Simulation summary

| crystal | case | theory | remark | charge state stable throughout the band gap of amorphous In$_{3}$GaZn$_{2}$O$_{8}$ [e] |
|---|---|---|---|---|
| interstitial H near the a-Al$_{2}$O$_{3}$/a-In$_{3}$GaZn$_{2}$O$_{8}$ interface | 6.8 Å from interface 2 in a-In$_{3}$GaZn$_{2}$O$_{8}$, bonded to 1 O for q = +1 and to 1 In + 1 Zn for q = -1 | TASK | one site in one model; shallow levels aren't counted | 1 |
| V_O–2F complex near the interface of a-HfO$_{2}$ on a-In$_{3}$GaZn$_{2}$O$_{8}$ | in the amorphous HfO$_{2}$, 0.0 Å away from interface 2 | DFT (r2SCAN) | one site in one model; shallow levels aren't counted | 0.00 |